* triclinic Co2MgBaF8 (space group P-1, triclinic): r2SCAN+U conduction-band density-of-states effective mass 2.6 m0, effective density of states at the conduction band edge at 300 K 1e+20 cm^-3, spacing of the two lowest conduction bands in the spin channel of the CBM 0.12 eV, hole density-of-states effective mass 28 m0, hole effective density of states (Nv) at 300 K 3.7e+21 cm^-3, valence-band separation E_v1 − E_v2 within the VBM spin channel 0.10 eV
* monoclinic C8H5NO5 (space group P21/c, monoclinic): r2SCAN+rVV10 carbon 2p occupation number per atom 2.5, DOS-weighted average of E − E_VBM over occupied C 2p states -5.67 eV, hydrogen 1s occupation number per atom 0.7, DOS-weighted average of E − E_VBM over occupied H 1s states -6.07 eV, oxygen 2p occupation number per atom 4.4, DOS-weighted average of E − E_VBM over occupied O 2p states -4.34 eV
* HfCuGaGe (space group P4/nmm): r2SCAN meta-GGA plasma frequency ω_p 5.52 eV, v_F,rms 6.66 ×10⁵ m/s, product of electrical resistivity ρ and carrier mean free path λ 11.2 ×10⁻¹⁶ Ω m², minimum plasma energy ħω_p 5.14 eV, plasma frequency along the direction where it is highest 5.70 eV, ρ_0λ along the best axis 10.6 ×10⁻¹⁶ Ω m²
* GaCrSbO6 (space group P42nm): r2SCAN+U Curie–Weiss temperature 9.7 K
* monoclinic Bi2In2Ba2As (space group C2/m, monoclinic): r2SCAN+rVV10 average interband ε₂ between 800 and 2500 nm 16
* tetragonal Rh2NpGe2 (space group I4/mmm, tetragonal): r2SCAN meta-GGA neptunium 6d occupation number per atom 2.3, DOS-weighted average of E − E_F over occupied Np 6d states -3.22 eV, neptunium 5f occupation number per atom 4.1, DOS-weighted average of E − E_F over occupied Np 5f states -0.95 eV, rhodium 4d occupation number per atom 8.3, DOS-weighted average of E − E_F over occupied Rh 4d states -3.10 eV
* tetragonal Zn5Ni4Fe (space group P4/mmm, tetragonal): r2SCAN meta-GGA formation enthalpy -0.19 eV atom⁻¹
* PrCo(CN)6 (space group P63/mmc): r2SCAN meta-GGA electric field gradient V_zz at Co -0.117 ×10²¹ V/m², Co quadrupolar asymmetry parameter η_Q 0.00, absolute value of the nuclear quadrupole coupling constant of cobalt 1.19 MHz, Co NQR frequency ν_NQR (highest line) 0.255 MHz, electric field gradient V_zz at C -5.67 ×10²¹ V/m², C quadrupolar asymmetry parameter η_Q 0.04